Simulation summary

transition-state theory on HSE06-D3(BJ)//r2SCAN+rVV10 predicts that the reaction O-H* + HfCp2Me2 → O-Hf(C5H5)Me2* + CpH (HfCp2Me2 = bis(cyclopentadienyl)dimethylhafnium) on amorphous Al₂O₃ film surface with an areal OH density of 7.2/nm² (1.11 nm² cell, gas at 10 Pa) (remark: r2SCAN+rVV10 missed its lab check on sticking probabilities; a lower path may exist; includes a surface proton's move; one patch of a glass that a learned potential made; the slab has a lower form; with estimated vibrations) has a log10 of the surface reaction rate constant relative to the adsorbed state, k in s⁻¹, T = 250 °C of 6.0.
scalar-relativistic r2SCAN predicts that an isolated pair of neutral Be and Si atoms (lowest electronic state found, spin-unrestricted) has a ⟨S²⟩(R = 2 Å) of 2.21.
r2SCAN on HSE06 geometries gives Zr-site La (La_Zr) in ordered Hf₀.₅Zr₀.₅O₂ (space group Pc) (polar orthorhombic phase, Hf and Zr in alternate (001) planes, charge 0, spin 1/2, about C1 symmetry, nucleus: Hf with 7 O at 2.01 to 2.34 Å, 2.08 Å from the atom with the most spin) (remark: a lower, rearranged state exists) a net spin within the atom's Voronoi cell of -0.010 electrons.
BEEF-vdW on rev-vdW-DF2 geometries predicts that an ordered monolayer of the aminosilane C15H35NSi (O-H* + R-SiMe2(NMe2) → O-SiMe2R* + HNMe2, R = undecyl) on SiO₂(0001) (α-quartz, 9.7 geminal SiOH/nm²) (3.25 molecules per nm², 2 per cell) (remark: this kind of calculation missed its lab check; such changes were mostly too negative) has a surface-dipole contribution to the work function change on coating (vacuum-level step, no band bending) of -1.32 eV.
r2SCAN+rVV10//rev-vdW-DF2 predicts that N(ads) on HfSi(210) (Si termination, cell axes b < c < a) (remark: the same calculation in rev-vdW-DF2 missed its lab check) has an E_f (vs. NH₃(g), H₂(g)) of -0.43 eV.
r²SCAN gives N on O's site next to N on O's site in InGaZnO4 (space group P2/m) (Ga and Zn ordered in rows, charge +1, Ci but nearly C2h symmetry, atom: the other of the defect's two N, with 1 N, 1 Ga and 2 Zn as neighbours) (remark: the defect has a further local mode, which wasn't calculated) a highest single-atom vibrational wavenumber with all other atoms frozen of 788 cm⁻¹, a second-highest vibrational wavenumber from the single-atom partial Hessian (all other atoms frozen) of 636 cm⁻¹ and an Einstein-oscillator wavenumber ν̃_E for one atom vibrating along its axis of smallest force constant in an otherwise rigid lattice of 352 cm⁻¹.
HSE06 on r2SCAN geometries gives rhombohedral InGaZnO₄ (R3m) with Tl substituting for 11.1% of the Ga (1.4×10²¹ dopants per cm³) (crystal with Ga and Zn in separate layers, periodic array of neutral dopants, at the undoped r2SCAN lattice, no spin-orbit coupling) (remark: this method missed its lab check) a calculated energy gap change due to doping, between the band edges of host character of -0.199 eV.
r2SCAN+rVV10 gives C2H2 adsorbed on bare NiAl(110) (coverage 1.08 per nm², intact) a change in surface work function due to the adsorbate of -0.38 eV.
HSE06 + Boltzmann transport with a constant relaxation time predicts that LuRuB₂ (space group Pnma) (r2SCAN structure, axes b < a < c) (remark: the same calculation in r2SCAN missed its lab check on Hall coefficients for a constant mean free path) has a low-field Hall coefficient R_0 for H ∥ a at T = 295 K of 2.02 ×10⁻¹⁰ m³/C, a normal Hall coefficient at 295 K (low field along b, negative for n-type conduction) of 5.21 ×10⁻¹⁰ m³/C, an ordinary weak-field Hall coefficient at 295 K with the field along the c axis (negative for electron-like carriers) of 5.22 ×10⁻¹⁰ m³/C and an ordinary R_H at 295 K (low-field limit, directional average, negative if electron-like) of 4.15 ×10⁻¹⁰ m³/C.
PW6B95-D3(BJ)//ωB97X-D3(BJ) predicts that the gas-phase formation of MoClF₅ and Al(CH₃)₂F from MoF₆ and Al(CH₃)₂Cl via ligand exchange (remark: not checked against measurements) has a relative enthalpy ΔH of the singlet TS in step 2 of 2 at 298 K (separated reactants as zero) of 5.0 kJ/mol.
HSE06-D3(BJ)//r2SCAN+rVV10 gives the reaction [C5H13O2Si]* + HfCl4 → Cl* + [C5H13O2Si]HfCl3* at a full inhibitor layer of trimethoxy(propyl)silane (bound by Si(nPr)(OMe)3 + H* → SiC5H13O2* + CH4O; 2.3 per nm²), less one molecule per cell, on hydroxylated m-ZrO₂(1̄11) with 4.5 bridging OH/nm² (1.33 nm² cell) (remark: not checked against measurements) a ΔE_TS (vs. separated reactants) of -0.12 eV and an activation energy from the adsorbed state of 3.43 eV.
r²SCAN gives Ce-doped monoclinic ZrO₂ (P21/c) with 6.25% of cation sites substituted (clamped to the polar phase's (111) plane at +1% biaxial strain, in its own lowest orientation, one quasi-random Zr30Ce2O64 cell) (remark: not checked against measurements) a pseudocubic lattice parameter, shortest axis of 4.995 angstrom, an intermediate pseudocubic lattice parameter of 5.143 angstrom and a longest cell edge in the pseudocubic setting of 5.351 angstrom.
ωB97M-V//r2SCAN+rVV10 with a CCSD(T) cluster correction gives the reaction SiH4(g) + H* → SiH3* + H2(g) (exchange with a surface group; the molecule's Si atom gives one of its own H atoms to the leaving group, and takes the surface's) at a surface Si atom on fully strained Si₀.₇₅Ge₀.₂₅(001)-(2×1) on the Si lattice, H-covered, in-plane strain −1.0% (2.36 nm² cell) (remark: not checked against measurements; one random arrangement of the alloy) an activation barrier relative to the adsorbed state of 2.56 eV, a relative energy of the transition state (zero = separated reactants) of 2.30 eV, an E_a,rev (from adsorbed products) of 2.48 eV and an overall energy barrier including desorption (largest rise from any state to a later one) of 2.56 eV.
LDA gives 4L MoS₂ (AbA BaB AcA CaC) (sites lettered from the bottom, anions in capitals) (remark: not checked against measurements) a difference in mean electrostatic potential at the atomic sites (layer 2 minus layer 1, counted from the bottom) of 13.6 mV, a difference in mean electrostatic potential at the atomic sites (layer 3 minus layer 2, counted from the bottom) of -81.1 mV and a difference in mean electrostatic potential at the atomic sites (layer 4 minus layer 3, counted from the bottom) of -15.4 mV.
ωB97M-V//ωB97X-D3(BJ) gives the unimolecular decomposition TiCl₂(OH)₂⁻ → Cl + TiCl(OH)₂⁻ in vacuum (remark: not checked against measurements; a ground state's spin is unsure) an energy of dissociation at 0 K of 5.21 eV.
transition-state theory on rev-vdW-DF2//r2SCAN+rVV10 predicts that H2 adsorbed on W(110) + (2×1)-O(3-fold hollow) at θ = 1/2 (1.13 nm² cell, gas at 10 Pa) (remark: not checked against measurements) has a log10 of the equilibrium fractional coverage of the molecular (non-dissociated) precursor state at 250 °C, ignoring its reactions of -6.6.